First-principles data

A neutral vacant C site (Va_C) (next to 3 Hf and 3 Ta) in C3HfNbTa in P3m1 (24-atom cell) was studied in LAK, where its density of states within about 0.4 eV of the Fermi energy equals 0.292 states/eV per atom.

CoNi3O6 in R3 was studied in DFT (r2SCAN), where its density of states within about 0.4 eV of the Fermi energy equals 0.342 states/eV per atom, its spin polarization near the Fermi level equals 97.23 % and its maximum site-projected spin moment equals 1.247 μ_B.

Sb incorporated on the Ir sublattice (Sb_Ir) in IrO2 (iridium dioxide) in P42/mnm (12.5% Sb) was studied in DFT-LDA, where its density of states within about 0.4 eV of the Fermi energy equals 0.424 states/eV per atom.

Within DFT (PBEsol), CV2 in P-3m1 (under +2.25% of biaxial strain in the (0001) plane) is found to have a density of states within about 0.4 eV of the Fermi energy of 0.675 states/eV per atom.

Within rSCAN, CHf2N in R-3m is found to have a density of states within about 0.4 eV of the Fermi energy of 0.206 states/eV per atom.

C2TaY in R-3m was studied in DFT (PBE), where its density of states within about 0.4 eV of the Fermi energy equals 0.178 states/eV per atom.

A neutral Pt-on-Te antisite defect (Pt_Te) in moncheite (platinum ditelluride) (27-atom cell) was studied in DFT (r2SCAN), where its density of states within about 0.4 eV of the Fermi energy equals 0.310 states/eV per atom.

A neutral Co-on-Ni antisite defect (Co_Ni) in CoNiSi4 in R-3m (24-atom cell) was studied in DFT-LDA, where its density of states within about 0.4 eV of the Fermi energy equals 0.225 states/eV per atom.

Within DFT (PBEsol), GePd6Si2 in P3 is found to have a density of states within about 0.4 eV of the Fermi energy of 0.210 states/eV per atom.

Ge incorporated on the Si sublattice (Ge_Si) in alpha-tungsten disilicide (1 in 18) was studied in revPBE, where its density of states within about 0.4 eV of the Fermi energy equals 0.141 states/eV per atom.

Within DFT (PBEsol), AsNbP in C2/m is found to have a density of states within about 0.4 eV of the Fermi energy of 0.172 states/eV per atom.

Within DFT (PBEsol), a neutral Sb interstitial in BaPtSb in P-6m2 (24-atom cell) is found to have a density of states within about 0.4 eV of the Fermi energy of 0.424 states/eV per atom.

BaCaNbO6Ti in P4mm was studied in RPBE, where its density of states within about 0.4 eV of the Fermi energy equals 0.214 states/eV per atom.

A neutral vacant Bi site (Va_Bi) in BiCu in P63/mmc (32-atom cell) was studied in DFT (PBE) (remark: doubtful), where its density of states within about 0.4 eV of the Fermi energy equals 0.422 states/eV per atom.

Within DFT (r2SCAN), neutral interstitial H (H_i) in AlB2-type manganese diboride (24-atom cell) is found to have a density of states within about 0.4 eV of the Fermi energy of 0.233 states/eV per atom, a spin polarization near the Fermi level of 5.35 %, a net spin magnetisation per cell of 0.272 μ_B and a maximum site-projected spin moment of 3.049 μ_B.

Within LDA+SOC, Si6TaVZr in P2 is found to have a density of states within about 0.4 eV of the Fermi energy of 0.306 states/eV per atom.

A neutral Cu interstitial in 1T-TiSe2 in P-3m1 (under -3.6% of biaxial strain in the (0001) plane, 27-atom cell) was studied in rev-vdW-DF2, where its density of states within about 0.4 eV of the Fermi energy equals 0.379 states/eV per atom.

Within DFT (r2SCAN), B2 NiAl in Pm-3m is found to have a density of states within about 0.4 eV of the Fermi energy of 0.433 states/eV per atom.

Within DFT-LDA, a neutral vacant Ta site (Va_Ta) in N5Ta4 in I4/m (36-atom cell) is found to have a density of states within about 0.4 eV of the Fermi energy of 0.181 states/eV per atom.

Within DFT-LDA, pyrite-type iron ditelluride is found to have a density of states within about 0.4 eV of the Fermi energy of 0.399 states/eV per atom.

P incorporated on the C sublattice (P_C) (site 2 of 2) in C3Hf4N in R-3m (1 in 12) was studied in DFT (PBEsol), where its density of states within about 0.4 eV of the Fermi energy equals 0.192 states/eV per atom.

Within DFT (r2SCAN), P substituting for C (site 3 of 4) in Si2CGe in P3m1 (1 in 12) is found to have a density of states within about 0.4 eV of the Fermi energy of 0.150 states/eV per atom.

Ga2Sc2PN3 in I4/mmm was studied in DFT (PBE) (remark: doubtful), where its density of states within about 0.4 eV of the Fermi energy equals 0.184 states/eV per atom.

GeSi2C2Sn in P3m1 was studied in DFT (r2SCAN), where its density of states within about 0.4 eV of the Fermi energy equals 0.116 states/eV per atom.